In2Al2AsPSb2 (Pm) | r2SCAN (remark: doubtful: it includes the strain energy of another functional's geometry) | energy of mixing from InAlAsSb and InAlPSb in the R3m structure 1.428 meV/atom